Crystal  Symmetry  System  Theory  Theoretical band gap [eV]
MgAl2O4  Cmcm  -0.5% uniaxial strain along [001]  r²SCANh  7.14
rhombohedral Al1 Cu1 Y4 Zn2  R-3m, rhombohedral  -  PBEsol  0.00
Ti2GaC  R3m  -  TM  0.00
hexagonal C4 Nb3 W1  P-6m2, hexagonal  -  HSE12  0.00
hexagonal Ba1 Ge1 Zn1  P63/mmc, hexagonal  fixed CaZnGe cell  HSE06  0.00
MgS  P42/mnm  -1% biaxial strain in the (110) plane  LDA  3.20
tetragonal Lu1 O6 Ta1 Zr1  P42nm, tetragonal  -  ωB97X  10.28
tetragonal Hf1 Ti1 Zn1  P4/nmm, tetragonal  -  PBEsol  0.00